Relaxed structures from a DFT study of these cases:
- C on O's site with added F near the interface of amorphous SiO2 on amorphous InGaZnO4
- C on O's site near the interface of amorphous SiO2 on amorphous InGaZnO4

They can include metastable forms and reference structures, such as a clean host or a free molecule. Learned potentials proposed many of the starting structures, and made any amorphous part.

A periodic cell (CGa20In20O149Si35Zn20, charge +3, net moment 1 μB), relaxed in r2SCAN:
245
Lattice="11 0 0 0 11 0 0 0 26.3236" pbc="T T T"
Si 9.361 10.1 0.124
O 4.752 10.202 0.092
O 7.672 9.939 0.25
O 6.744 1.835 0.408
Zn 0.501 5.695 0.477
O 1.569 7.403 0.547
O 9.828 0.539 0.562
Zn 8.843 2.112 0.554
O 4.685 3.695 0.597
Ga 6.279 0.104 0.731
O 2.143 2.427 0.719
O 2.113 10.345 0.842
In 5.443 5.735 0.911
O 9.598 5.933 0.911
O 10.084 9.008 1.128
O 6.644 7.432 1.166
In 8.701 7.537 1.69
Zn 2.977 3.808 1.91
Ga 0.894 8.673 1.886
O 1.052 4.659 2.15
In 1.848 0.94 2.182
O 9.051 3.178 2.161
O 5.966 10.71 2.488
O 4.201 5.37 2.623
Zn 4.491 9.345 2.6
Ga 10.701 3.521 2.816
O 2.649 8.407 2.85
O 5.918 2.694 3.1
O 10.886 7.461 3.125
O 0.681 10.199 3.18
Zn 7.786 2.386 3.325
O 0.489 1.974 3.412
O 3.434 10.875 3.383
O 3.139 2.512 3.461
O 8.118 8.492 3.462
O 6.935 5.388 3.551
Ga 5.4 4.35 3.661
Zn 3.569 6.913 3.713
Zn 7.402 10.241 3.74
Zn 0.763 5.863 3.753
In 4.981 1.112 4.019
O 8.53 0.772 4.122
Zn 6.702 7.245 4.093
O 5.044 8.178 4.245
Ga 2.188 9.77 4.18
O 10.361 4.477 4.444
In 10.588 0.503 4.639
In 9.723 8.071 4.784
O 2.295 6.101 4.951
Ga 2.467 2.135 5.142
In 8.364 4.776 5.076
O 6.229 10.843 5.265
O 4.735 4.598 5.383
O 1.671 0.485 5.487
O 7.229 3.05 5.459
O 8.111 6.786 5.596
O 2.473 8.927 5.749
O 10.008 9.822 5.789
O 4.191 1.81 5.939
Zn 5.148 9.308 5.96
In 7.882 1.104 6.234
O 10.929 6.989 6.157
O 10.011 1.795 6.26
O 1.796 3.479 6.29
Zn 10.789 3.592 6.269
Ga 3.106 4.921 6.282
Ga 1.717 7.395 6.411
Ga 5.569 3.373 6.587
Zn 6.657 6.497 6.957
O 9.29 4.719 7.137
O 6.238 8.252 7.179
In 2.11 10.432 7.314
O 6.159 1.816 7.542
O 2.721 6.281 7.481
O 6.532 4.768 7.556
Ga 9.911 6.429 7.621
O 4.221 10.097 7.595
Ga 4.561 0.917 7.738
Zn 10.377 9.43 7.65
O 3.961 3.869 7.78
O 7.87 10.796 7.959
O 1.322 8.533 8.147
Zn 10.363 1.536 8.236
O 9.118 8.032 8.189
Ga 7.526 9.01 8.204
O 2.824 1.265 8.439
Ga 2.362 3.064 8.412
O 0.361 10.914 8.413
O 8.589 2.256 8.535
Ga 7.921 3.979 8.523
O 0.533 3.124 8.789
O 0.141 5.894 8.872
Ga 7.096 1.171 9.19
In 1.847 6.875 9.393
O 4.675 7.349 9.394
Zn 4.917 4.289 9.606
C 4.127 6.324 9.632
O 5.188 0.649 9.679
O 6.573 3.296 9.789
O 8.837 4.971 9.849
Ga 10.622 4.351 9.859
O 6.932 9.054 9.962
In 4.901 9.582 10.022
Zn 0.986 9.786 10.062
O 3.166 3.338 10.228
In 3.251 1.257 10.766
O 2.945 10.168 10.765
O 7.758 0.729 10.899
O 10.38 10.491 10.868
O 6.393 6.217 11.077
O 1.405 8.101 11.085
O 9.829 2.736 11.246
In 8.469 9.733 11.222
Ga 8.131 5.895 11.336
O 0.452 5.008 11.4
In 7.699 2.763 11.481
Ga 10.608 1.119 11.743
Zn 2.007 3.858 11.662
O 1.338 1.826 11.839
O 9.127 7.402 11.767
O 4.838 8.599 12.098
In 0.265 6.967 12.418
O 5.905 2.691 12.515
Ga 5.47 6.816 12.469
O 8.123 4.517 12.648
Zn 10.179 4.055 12.761
In 2.719 9.03 12.784
O 3.641 1.296 12.87
O 4.426 5.514 13.082
O 7.708 9.509 13.223
O 9.932 0.267 13.334
O 2.227 6.937 13.396
O 5.977 0.231 13.46
Si 5.111 1.614 13.474
O 2.271 4.185 13.534
Ga 5.788 9.391 13.604
Zn 8.784 7.969 13.684
O 10.625 8.623 13.655
O 1.44 10.507 13.69
O 10.335 5.731 13.811
Si 3.034 5.582 13.927
Zn 7.934 0.342 13.991
In 1.887 2.001 13.995
O 10.799 2.78 14.115
O 6.335 7.499 14.08
Si 10.905 10.153 14.092
In 6.595 3.723 14.32
O 8.178 2.221 14.352
O 4.104 9.329 14.521
O 5.096 2.365 14.873
Si 9.552 2.689 15.141
Si 9.759 5.656 15.303
O 8.524 6.8 15.302
O 6.367 5.247 15.544
O 3.337 5.711 15.506
Si 6.848 6.734 15.472
O 9.119 4.2 15.612
O 10.418 10.258 15.645
O 2.048 2.166 15.97
Si 4.057 9.826 16.102
O 5.479 10.605 16.234
O 10.931 5.97 16.314
O 9.858 1.72 16.379
O 2.76 10.708 16.399
O 7.966 10.946 16.425
Si 9.579 0.152 16.703
O 6.436 7.588 16.752
Si 3.538 5.177 17.025
Si 2.455 1.145 17.131
O 4.39 3.823 17.064
Si 6.553 0.278 17.24
O 4.085 8.621 17.156
O 6.316 1.873 17.368
O 2.047 5.003 17.652
Si 0.554 5.614 17.76
Si 5.174 7.619 17.808
Si 4.966 2.612 17.944
O 4.421 6.211 17.916
O 3.794 1.5 17.987
O 1.271 1.015 18.214
O 9.972 10.791 18.208
O 10.563 4.588 18.523
O 0.587 7.065 18.454
O 6.518 10.614 18.71
Si 10.956 0.757 19.095
O 5.816 8.14 19.201
O 10.069 2.092 19.328
O 5.388 3.16 19.409
O 2.666 8.114 19.721
Si 10.335 3.608 19.795
Si 1.212 7.419 19.882
Si 5.932 9.636 19.867
O 4.414 9.984 20.321
O 3.135 4.028 20.397
O 0.362 0.08 20.487
O 0.242 8.45 20.648
O 0.668 3.538 20.687
Si 4.714 3.89 20.671
O 9.107 4.158 20.721
O 1.381 6.052 20.71
O 5.254 5.406 20.89
Si 3.412 8.881 20.945
Si 1.808 4.561 21.125
O 6.792 9.731 21.223
Si 0.7 9.808 21.413
O 4.151 7.731 21.837
O 2.278 9.678 21.78
O 4.957 3.029 22.018
Si 5.059 6.423 22.13
Si 8.833 3.965 22.3
O 6.548 6.927 22.476
O 7.523 3.077 22.564
O 1.992 4.599 22.722
Si 6.794 10.36 22.743
O 6.093 0.819 22.769
O 10.893 9.919 22.786
O 8.971 8.061 22.876
Si 6.101 2.41 22.969
O 10.168 3.353 22.972
O 8.616 5.405 23.11
O 8.368 10.63 23.062
Si 7.928 6.902 23.265
O 4.41 5.561 23.379
Si 9.481 9.524 23.411
O 6.145 9.39 23.848
Si 2.974 4.986 23.924
O 5.75 2.778 24.517
Si 10.608 3.335 24.531
O 0.777 2.249 24.774
O 3.018 3.622 24.827
O 2.375 6.246 24.774
O 7.65 6.948 24.879
O 9.71 9.492 25.001
O 10.952 4.821 25.124
O 2.829 9.004 25.09
O 3.016 0.837 25.151
O 9.169 3.073 25.283
Si 2.27 2.288 25.415
In 8.736 5.174 25.542
In 6.192 8.419 25.622
Si 2.768 7.495 25.729
Si 3.152 10.389 25.905
Si 5.961 3.147 26.07
O 6.896 4.491 26.247
O 4.328 7.23 26.207

A periodic cell (CGa20In20O149Si35Zn20, charge +3, net moment 1 μB), relaxed in r2SCAN:
245
Lattice="11 0 0 0 11 0 0 0 26.3236" pbc="T T T"
Si 9.338 10.109 0.09
O 4.727 10.224 0.121
O 7.65 9.968 0.235
O 6.722 1.857 0.401
Zn 0.521 5.724 0.429
O 9.818 0.558 0.467
Zn 8.819 2.119 0.537
O 1.582 7.433 0.545
O 4.667 3.734 0.562
Ga 6.261 0.13 0.732
O 2.141 2.456 0.692
O 2.078 10.369 0.831
In 5.469 5.756 0.911
O 9.625 5.957 0.904
O 10.074 9.048 1.114
O 6.702 7.43 1.155
In 8.751 7.546 1.748
Zn 2.997 3.839 1.884
Ga 0.897 8.753 1.853
O 9.025 3.2 2.118
O 1.054 4.696 2.108
In 1.843 0.995 2.169
O 5.969 10.766 2.496
O 4.232 5.406 2.616
Zn 4.485 9.414 2.597
Ga 10.665 3.588 2.769
O 2.63 8.473 2.846
O 5.912 2.774 3.089
O 10.845 7.545 3.114
O 0.667 10.274 3.163
O 0.47 2.05 3.371
O 3.147 2.531 3.407
Zn 7.783 2.476 3.353
O 3.437 10.928 3.381
O 8.099 8.55 3.484
O 6.961 5.465 3.608
Zn 3.587 6.967 3.638
Ga 5.429 4.422 3.702
Zn 0.73 5.923 3.665
Zn 7.399 10.315 3.757
In 4.981 1.189 4.019
O 8.52 0.844 4.136
Zn 6.699 7.309 4.15
O 5.032 8.24 4.24
Ga 2.17 9.847 4.168
O 10.286 4.591 4.361
In 10.579 0.596 4.622
In 9.703 8.176 4.8
O 2.286 6.164 4.851
Ga 2.455 2.217 5.095
In 8.334 4.845 5.185
O 6.22 10.919 5.277
O 7.21 3.095 5.446
O 4.752 4.707 5.409
O 1.66 0.568 5.46
O 8.105 6.871 5.694
O 2.386 9.018 5.753
O 10 9.931 5.802
O 4.168 1.891 5.937
Zn 5.135 9.382 5.935
O 1.739 3.613 6.056
Zn 10.81 3.714 6.133
O 10.917 7.088 6.13
O 10.03 1.923 6.221
Ga 1.711 7.411 6.212
In 7.892 1.202 6.265
Ga 3.058 4.959 6.252
Ga 5.516 3.469 6.667
Zn 6.587 6.524 7.027
O 9.404 4.794 7.186
O 6.136 8.283 7.215
In 2.045 10.559 7.305
O 2.619 6.377 7.401
O 6.657 4.761 7.527
O 4.155 10.187 7.518
O 6.125 1.901 7.592
Ga 9.9 6.562 7.589
Ga 4.546 0.98 7.715
O 3.884 3.998 7.714
Zn 10.307 9.649 7.698
O 7.799 10.82 7.946
Zn 10.454 1.774 8.191
O 9.121 8.159 8.174
Ga 7.486 9.034 8.181
O 1.286 8.778 8.275
O 0.33 0.118 8.432
O 2.87 1.366 8.545
O 8.599 2.251 8.464
Ga 7.919 3.954 8.6
Ga 2.564 3.196 8.656
O 0.71 3.299 8.87
O 0.113 6.182 8.938
O 4.952 6.441 9.148
Ga 7.08 1.177 9.207
In 1.922 7.078 9.297
C 4.219 7.298 9.42
O 5.197 0.576 9.688
Ga 10.716 4.583 9.748
O 6.719 3.161 9.938
O 8.881 4.926 9.9
O 6.91 8.915 9.948
In 4.846 9.501 9.86
Zn 1.008 9.776 10.045
O 3.377 3.354 10.46
In 3.305 1.173 10.801
O 2.945 10.122 10.81
O 7.77 0.574 10.87
Zn 5.244 4.02 10.923
O 10.394 10.324 10.919
O 6.284 5.797 11.249
O 1.422 8.047 11.151
In 8.453 9.587 11.187
O 9.877 2.544 11.35
O 0.461 4.954 11.402
Ga 8.104 5.724 11.407
In 7.832 2.509 11.619
Zn 1.937 3.728 11.706
Ga 10.661 0.946 11.776
O 9.029 7.276 11.798
O 1.382 1.709 11.851
O 4.843 8.477 12.104
In 0.264 6.892 12.42
O 5.862 2.685 12.451
Ga 5.403 6.73 12.53
Zn 10.252 3.934 12.734
O 8.15 4.355 12.714
In 2.715 8.943 12.755
O 3.661 1.256 12.933
O 4.314 5.38 12.975
O 7.687 9.409 13.228
O 9.951 0.148 13.389
O 6.016 0.203 13.412
Si 5.143 1.58 13.478
O 2.196 6.851 13.451
O 2.205 4.08 13.584
Ga 5.778 9.348 13.55
Zn 8.76 7.874 13.697
O 10.603 8.507 13.691
O 1.444 10.397 13.731
O 10.324 5.62 13.784
Si 2.98 5.475 13.932
In 1.891 1.879 14.031
Zn 7.963 0.181 14.068
O 10.845 2.686 14.139
O 6.312 7.389 14.086
Si 10.914 10.029 14.137
O 8.229 2.084 14.313
In 6.747 3.646 14.39
O 4.122 9.292 14.496
O 5.231 2.323 14.874
Si 9.588 2.572 15.13
Si 9.753 5.545 15.276
O 8.514 6.681 15.292
O 3.393 5.615 15.483
Si 6.84 6.648 15.483
O 9.093 4.083 15.576
O 6.333 5.169 15.566
O 10.434 10.136 15.696
O 2.088 2.089 16
Si 4.077 9.761 16.084
O 5.489 10.56 16.216
O 10.929 5.851 16.28
O 9.877 1.621 16.38
O 2.777 10.628 16.411
O 7.976 10.874 16.412
Si 9.593 0.057 16.726
O 6.47 7.52 16.761
Si 3.56 5.104 17.016
O 4.383 3.734 17.077
O 4.117 8.544 17.122
Si 6.56 0.216 17.235
Si 2.474 1.058 17.159
O 6.33 1.81 17.384
O 2.061 4.967 17.63
Si 0.562 5.56 17.738
Si 5.195 7.551 17.805
O 4.449 6.138 17.902
O 3.815 1.41 18.015
Si 4.973 2.538 17.967
O 1.278 0.919 18.225
O 9.957 10.732 18.242
O 0.575 7.033 18.391
O 10.579 4.542 18.516
O 6.535 10.539 18.693
Si 10.955 0.708 19.111
O 5.817 8.081 19.202
O 10.086 2.057 19.311
O 5.388 3.102 19.424
O 2.65 8.082 19.67
Si 10.345 3.57 19.793
Si 1.192 7.394 19.826
Si 5.927 9.582 19.86
O 4.401 9.94 20.276
O 3.134 4.013 20.389
O 0.345 0.058 20.517
O 1.353 6.02 20.641
O 0.228 8.428 20.597
O 0.673 3.504 20.693
Si 4.709 3.853 20.674
O 9.105 4.119 20.697
O 5.269 5.362 20.88
Si 3.398 8.837 20.901
Si 1.803 4.551 21.109
O 6.768 9.704 21.221
Si 0.691 9.761 21.405
O 2.272 9.627 21.75
O 4.135 7.686 21.787
O 4.932 2.994 22.022
Si 5.06 6.396 22.106
Si 8.82 3.943 22.28
O 6.538 6.925 22.442
O 7.509 3.052 22.53
O 1.986 4.65 22.702
Si 6.793 10.341 22.738
O 6.092 0.799 22.777
O 8.961 8.031 22.838
O 10.902 9.848 22.789
Si 6.094 2.392 22.966
O 10.156 3.337 22.954
O 8.377 10.606 23.02
O 8.597 5.385 23.069
Si 7.917 6.877 23.235
O 4.414 5.552 23.364
Si 9.469 9.484 23.39
Si 2.975 4.993 23.913
O 6.153 9.376 23.85
O 5.752 2.788 24.506
Si 10.595 3.345 24.515
O 0.764 2.259 24.756
O 3.012 3.614 24.783
O 2.399 6.246 24.792
O 7.643 6.927 24.847
O 9.66 9.445 24.984
O 3.002 0.841 25.137
O 10.946 4.838 25.09
O 2.834 9.016 25.088
O 9.157 3.097 25.271
Si 2.258 2.295 25.392
In 8.738 5.192 25.555
In 6.231 8.422 25.632
Si 2.788 7.51 25.735
Si 3.139 10.402 25.907
Si 5.949 3.168 26.059
O 6.897 4.5 26.243
O 4.349 7.256 26.216

A periodic cell (CGa20In20O149Si35Zn20, charge +3, net moment 1 μB), relaxed in r2SCAN:
245
Lattice="11 0 0 0 11 0 0 0 26.3236" pbc="T T T"
Si 9.329 10.105 0.12
O 4.718 10.254 0.142
O 7.635 9.977 0.222
O 6.727 1.889 0.422
O 9.797 0.554 0.523
Zn 0.482 5.767 0.522
O 1.576 7.455 0.524
Zn 8.84 2.14 0.564
O 4.661 3.749 0.576
Ga 6.268 0.155 0.725
O 2.156 2.5 0.732
O 2.051 10.39 0.836
In 5.418 5.79 0.879
O 9.579 5.999 0.967
O 6.65 7.463 1.144
O 10.032 9.037 1.158
In 8.655 7.56 1.826
Ga 0.915 8.75 1.848
Zn 3.02 3.869 1.94
O 9.059 3.241 2.136
In 1.856 1.014 2.177
O 1.078 4.736 2.179
O 6.014 10.825 2.502
O 4.28 5.438 2.649
Zn 4.57 9.418 2.619
Ga 10.681 3.639 2.829
O 2.685 8.487 2.835
O 5.959 2.885 3.147
O 10.958 7.523 3.084
O 0.69 10.258 3.202
O 3.471 10.963 3.346
O 0.493 2.074 3.386
Zn 7.82 2.533 3.375
O 3.175 2.554 3.452
O 8.149 8.554 3.602
Zn 3.646 7.006 3.681
Ga 5.514 4.548 3.757
Zn 0.792 5.932 3.796
Zn 7.423 10.316 3.771
O 6.989 5.647 3.89
In 5.011 1.24 3.991
O 8.522 0.882 4.137
Ga 2.238 9.85 4.143
O 5.094 8.265 4.235
O 10.291 4.605 4.436
In 10.597 0.627 4.611
Zn 6.834 7.463 4.676
In 9.937 8.23 4.75
O 2.356 6.214 4.936
Ga 2.481 2.206 5.127
O 6.2 10.921 5.274
In 8.319 4.922 5.367
O 1.679 0.568 5.484
O 7.23 3.112 5.526
O 4.769 4.712 5.458
O 2.653 9.099 5.743
O 8.586 6.955 5.839
O 10.003 9.989 5.769
Zn 5.037 9.398 5.92
O 4.198 1.88 5.967
O 1.741 3.606 6.089
In 7.892 1.179 6.239
Zn 10.793 3.684 6.165
Ga 3.055 4.94 6.215
O 0.188 7.232 6.18
O 10.048 1.883 6.269
Ga 1.965 7.543 6.425
Ga 5.558 3.42 6.662
O 6.171 8.025 6.897
O 9.422 4.767 7.265
Zn 5.343 6.337 7.33
In 2.055 10.538 7.315
O 3.22 6.491 7.351
Ga 9.865 6.675 7.395
O 6.567 4.839 7.53
O 6.155 1.826 7.589
O 3.876 3.972 7.737
Zn 9.894 9.928 7.684
O 4.267 10.117 7.667
Ga 4.554 0.953 7.753
O 7.86 10.669 7.863
Ga 7.402 8.812 8.014
Zn 10.458 1.744 8.236
O 9.136 8.193 8.281
O 1.688 8.648 8.268
O 0.308 0 8.428
O 2.832 1.301 8.492
O 8.574 2.238 8.468
Ga 2.541 3.135 8.638
Ga 7.88 3.992 8.575
O 0.204 6.146 8.706
O 0.688 3.249 8.863
Ga 7.094 1.147 9.168
In 1.964 6.912 9.38
O 4.766 7.052 9.522
Ga 10.695 4.637 9.6
O 5.183 0.647 9.718
O 6.803 8.876 9.786
O 6.681 3.209 9.905
O 8.884 4.914 9.886
C 4.055 6.171 9.895
Zn 0.951 9.65 9.948
In 4.839 9.564 9.86
O 3.314 3.26 10.435
O 7.755 0.512 10.803
In 3.271 1.139 10.826
Zn 5.171 4.094 10.831
O 2.969 10.069 10.774
O 10.369 10.249 10.883
In 8.418 9.487 11.033
O 1.399 8.027 11.12
O 6.332 5.831 11.249
O 0.423 4.963 11.297
O 9.829 2.455 11.351
Ga 8.134 5.703 11.395
In 7.781 2.488 11.555
Zn 1.859 3.699 11.641
Ga 10.635 0.868 11.756
O 1.348 1.658 11.837
O 9.035 7.281 11.753
O 4.85 8.477 12.063
O 5.833 2.684 12.404
In 0.253 6.871 12.41
Ga 5.437 6.738 12.53
Zn 10.229 3.889 12.665
O 8.158 4.321 12.683
In 2.716 8.916 12.739
O 3.643 1.232 12.942
O 4.341 5.386 12.962
O 7.669 9.403 13.102
O 9.964 0.102 13.383
O 6.016 0.214 13.376
O 2.201 6.832 13.406
Si 5.134 1.589 13.451
O 2.209 4.07 13.508
Ga 5.774 9.364 13.51
O 10.336 5.57 13.745
Zn 8.736 7.894 13.653
O 10.594 8.46 13.706
O 1.444 10.341 13.712
Zn 7.982 0.172 13.947
Si 2.988 5.456 13.89
In 1.877 1.892 14.016
O 10.84 2.679 14.11
O 6.321 7.423 14.082
Si 10.92 9.984 14.139
O 8.226 2.059 14.286
In 6.759 3.641 14.351
O 4.125 9.292 14.465
O 5.231 2.337 14.842
Si 9.582 2.553 15.1
Si 9.754 5.522 15.237
O 8.521 6.668 15.24
O 3.369 5.582 15.45
O 9.079 4.066 15.54
O 6.323 5.175 15.51
Si 6.85 6.648 15.464
O 10.442 10.114 15.694
O 2.088 2.09 15.983
Si 4.084 9.766 16.055
O 5.494 10.568 16.181
O 10.914 5.827 16.261
O 9.883 1.605 16.35
O 2.783 10.629 16.387
O 7.979 10.859 16.406
Si 9.591 0.044 16.709
O 6.492 7.5 16.759
Si 3.552 5.097 16.991
Si 2.476 1.056 17.141
O 4.386 3.734 17.064
O 4.136 8.545 17.088
Si 6.563 0.214 17.212
O 6.331 1.809 17.363
O 2.054 4.961 17.61
Si 0.552 5.548 17.722
Si 5.202 7.549 17.785
O 4.44 6.143 17.866
O 3.815 1.41 17.997
Si 4.976 2.537 17.954
O 1.28 0.913 18.207
O 9.96 10.728 18.227
O 0.565 7.022 18.375
O 10.578 4.532 18.514
O 6.516 10.539 18.672
Si 10.958 0.7 19.096
O 5.811 8.082 19.188
O 10.09 2.049 19.303
O 5.391 3.099 19.412
O 2.639 8.077 19.652
Si 10.351 3.559 19.793
Si 1.183 7.383 19.811
Si 5.917 9.587 19.846
O 4.389 9.937 20.259
O 3.145 4.007 20.388
O 0.348 0.042 20.498
O 1.353 6.006 20.622
O 0.219 8.411 20.592
O 0.684 3.487 20.686
Si 4.722 3.855 20.666
O 9.122 4.106 20.713
O 5.279 5.367 20.866
Si 3.389 8.831 20.883
Si 1.808 4.542 21.1
O 6.759 9.726 21.208
Si 0.683 9.748 21.396
O 2.263 9.612 21.74
O 4.135 7.683 21.765
O 4.961 3.009 22.02
Si 5.065 6.4 22.092
Si 8.839 3.954 22.299
O 6.54 6.934 22.435
O 7.535 3.053 22.558
O 1.985 4.644 22.694
Si 6.788 10.352 22.731
O 6.097 0.815 22.788
O 10.895 9.852 22.78
O 8.961 8.042 22.861
Si 6.11 2.407 22.979
O 10.18 3.381 22.992
O 8.369 10.606 23.032
O 8.6 5.4 23.069
Si 7.914 6.884 23.238
O 4.414 5.559 23.35
Si 9.471 9.496 23.408
O 6.13 9.385 23.833
Si 2.966 5.025 23.901
O 5.756 2.808 24.518
Si 10.595 3.393 24.56
O 2.378 6.306 24.726
O 0.761 2.306 24.814
O 3.002 3.668 24.809
O 7.627 6.936 24.849
O 9.682 9.476 25.002
O 2.822 9.064 25.085
O 3.002 0.888 25.173
O 10.934 4.882 25.157
O 9.151 3.132 25.301
Si 2.263 2.345 25.43
In 8.731 5.231 25.598
In 6.218 8.443 25.616
Si 2.766 7.544 25.697
Si 3.13 10.437 25.923
Si 5.95 3.192 26.073
O 4.326 7.275 26.169
O 6.884 4.534 26.264

A periodic cell (CGa20In20O149Si35Zn20, charge +3, net moment 1 μB), relaxed in r2SCAN:
245
Lattice="11 0 0 0 11 0 0 0 26.3236" pbc="T T T"
Si 9.361 10.081 0.141
O 4.768 10.242 0.105
O 7.668 9.935 0.224
O 6.759 1.861 0.417
O 1.59 7.434 0.515
O 9.806 0.53 0.57
Zn 8.871 2.133 0.607
O 4.682 3.708 0.582
Zn 0.475 5.751 0.576
Ga 6.316 0.127 0.731
O 2.179 2.465 0.743
O 2.107 10.359 0.828
In 5.421 5.77 0.858
O 9.562 5.989 0.984
O 6.598 7.482 1.176
O 10.057 9 1.175
In 8.616 7.563 1.797
Zn 3.054 3.834 1.942
Ga 0.968 8.705 1.853
In 1.923 0.961 2.189
O 9.124 3.172 2.221
O 1.119 4.699 2.207
O 6.09 10.747 2.504
Zn 4.672 9.325 2.64
O 4.349 5.383 2.655
O 2.811 8.413 2.82
Ga 10.761 3.574 2.879
O 0.093 7.462 3.093
O 6.065 2.782 3.165
O 0.794 10.205 3.179
O 3.543 10.906 3.326
O 0.583 2.019 3.438
Zn 7.926 2.419 3.481
O 3.243 2.533 3.464
O 8.232 8.489 3.63
Ga 5.594 4.46 3.714
Zn 3.747 6.947 3.723
Zn 7.461 10.228 3.818
O 7.064 5.559 3.905
Zn 0.893 5.879 3.862
In 5.085 1.15 3.985
Ga 2.333 9.76 4.127
O 8.621 0.74 4.229
O 5.205 8.186 4.28
O 10.422 4.51 4.518
In 10.703 0.543 4.651
Zn 6.92 7.369 4.73
In 10.032 8.131 4.745
O 2.485 6.125 4.984
Ga 2.584 2.165 5.136
O 6.237 10.838 5.297
O 4.839 4.531 5.418
In 8.427 4.878 5.364
O 1.792 0.536 5.47
O 7.388 3.017 5.532
O 2.747 9.005 5.725
O 8.646 6.912 5.844
O 10.469 9.813 5.799
O 4.3 1.826 5.949
Zn 5.105 9.287 5.98
O 0.279 7.022 6.13
In 7.97 1.074 6.325
O 10.15 1.785 6.326
O 1.915 3.515 6.325
Zn 10.879 3.585 6.251
Ga 3.235 4.93 6.253
Ga 2.022 7.482 6.496
Ga 5.73 3.332 6.582
O 6.192 7.926 7.047
O 9.498 4.728 7.291
In 2.046 10.454 7.271
O 3.33 6.417 7.441
Ga 10.011 6.605 7.442
O 6.665 4.74 7.521
O 6.213 1.743 7.606
Ga 4.563 0.923 7.696
Zn 5.434 6.286 7.713
Zn 9.985 9.772 7.661
O 4.305 10.083 7.683
O 8.094 10.479 7.718
O 4.06 3.825 7.838
Ga 7.488 8.735 8.059
O 1.688 8.565 8.165
Zn 10.42 1.597 8.316
Ga 2.4 3.042 8.328
O 9.211 8.048 8.338
O 2.803 1.241 8.357
O 8.576 2.19 8.488
O 0.347 10.902 8.472
Ga 8.067 4.01 8.555
O 0.433 6.1 8.709
O 0.613 3.156 8.82
Ga 6.983 1.414 9.352
In 2.2 7 9.45
Zn 4.939 3.84 9.64
Ga 10.877 4.637 9.635
O 5.098 0.773 9.724
O 4.823 6.012 9.785
O 6.779 9.04 9.791
In 4.787 9.662 9.829
O 6.728 3.291 9.909
O 9.073 4.839 9.936
Zn 0.881 9.711 10.007
O 6.949 6.337 10.074
O 3.167 3.255 10.234
C 5.795 6.301 10.573
O 2.887 10.144 10.713
In 3.147 1.198 10.778
O 7.665 0.71 10.921
O 10.285 10.42 10.896
In 8.334 9.705 11.083
O 1.373 8.145 11.157
O 0.559 5.011 11.338
Ga 8.326 5.835 11.304
O 9.722 2.615 11.502
Zn 2.068 3.816 11.659
O 9.136 7.4 11.75
Ga 10.53 1 11.833
In 7.689 2.699 11.812
O 1.267 1.773 11.871
O 4.758 8.569 12.093
O 5.684 2.568 12.406
In 0.274 6.94 12.434
O 7.495 4.759 12.531
Ga 5.338 6.779 12.461
Zn 10.559 3.901 12.7
In 2.68 9.07 12.732
O 3.552 1.048 12.89
O 7.611 9.444 13.116
O 4.451 5.366 13.194
O 9.857 0.131 13.417
O 2.255 6.835 13.359
Si 4.999 1.507 13.468
O 2.224 4.096 13.543
O 5.938 0.186 13.576
Zn 8.732 7.975 13.637
Ga 5.718 9.341 13.581
O 10.22 5.585 13.667
O 1.366 10.462 13.745
O 10.608 8.505 13.772
Zn 7.886 0.271 14.021
In 1.83 1.819 14.033
Si 2.974 5.49 13.964
O 6.257 7.413 14.038
O 8.09 2.231 14.1
In 6.018 3.959 14.091
O 10.78 2.669 14.161
Si 10.851 10.051 14.181
O 4.028 9.274 14.511
O 4.872 2.382 14.792
Si 9.405 2.641 15.027
Si 9.693 5.567 15.203
O 8.49 6.75 15.216
Si 6.821 6.678 15.446
O 9.039 4.142 15.535
O 3.298 5.637 15.525
O 6.364 5.188 15.597
O 10.386 10.19 15.733
O 2.001 2.089 15.993
Si 3.973 9.748 16.099
O 10.893 5.875 16.201
O 5.373 10.551 16.24
O 9.635 1.671 16.286
O 2.678 10.621 16.431
O 7.864 10.852 16.353
Si 9.466 0.115 16.694
O 6.413 7.563 16.709
O 4.31 3.752 17.077
Si 3.491 5.123 17.059
O 4.035 8.522 17.125
Si 6.474 0.216 17.211
Si 2.384 1.066 17.16
O 6.228 1.808 17.326
O 1.987 4.986 17.651
Si 0.482 5.586 17.69
Si 5.159 7.563 17.784
O 4.419 6.145 17.914
O 3.719 1.433 18.017
Si 4.899 2.542 17.952
O 1.172 0.939 18.21
O 9.814 10.819 18.221
O 0.515 7.052 18.36
O 10.495 4.585 18.489
O 6.497 10.569 18.683
Si 10.849 0.743 19.099
O 5.803 8.101 19.169
O 10.009 2.106 19.317
O 5.35 3.096 19.404
O 2.611 8.084 19.641
Si 10.303 3.617 19.781
Si 1.151 7.397 19.795
Si 5.906 9.598 19.846
O 4.376 9.94 20.257
O 3.132 4.03 20.398
O 0.246 0.056 20.488
O 0.659 3.521 20.639
O 1.328 6.03 20.622
O 0.186 8.428 20.57
Si 4.71 3.864 20.666
O 9.113 4.177 20.746
O 5.276 5.375 20.857
Si 3.363 8.84 20.87
Si 1.783 4.561 21.089
O 6.754 9.725 21.205
Si 0.641 9.767 21.371
O 2.229 9.645 21.697
O 4.114 7.691 21.753
O 4.968 3.018 22.017
Si 5.044 6.406 22.085
Si 8.838 3.969 22.327
O 6.521 6.926 22.456
O 7.544 3.049 22.562
O 1.95 4.63 22.688
Si 6.781 10.348 22.731
O 6.096 0.814 22.777
O 10.881 9.845 22.772
O 8.945 8.034 22.896
Si 6.113 2.406 22.975
O 10.182 3.393 23.015
O 8.579 5.397 23.133
O 8.359 10.596 23.054
O 4.384 5.551 23.328
Si 7.887 6.888 23.274
Si 9.47 9.492 23.425
O 6.116 9.378 23.823
Si 2.941 5.015 23.887
O 5.768 2.799 24.518
Si 10.605 3.379 24.584
O 2.357 6.304 24.7
O 0.771 2.289 24.827
O 2.996 3.666 24.812
O 7.599 6.941 24.885
O 9.724 9.482 25.013
O 2.85 9.048 25.07
O 3.025 0.878 25.166
O 10.944 4.865 25.194
O 9.166 3.11 25.332
Si 2.277 2.329 25.437
In 8.741 5.221 25.596
In 6.184 8.45 25.616
Si 2.767 7.527 25.677
Si 3.168 10.421 25.907
Si 5.974 3.163 26.075
O 4.327 7.237 26.136
O 6.9 4.513 26.274
